Computed values

We ran LDA (VWN) on InPd2Mn (space group Fm-3m, No. 225) (+3% equibiaxial strain in (001), other strain components zero) and found that its net spin moment is 1.06 Bohr magnetons per atom.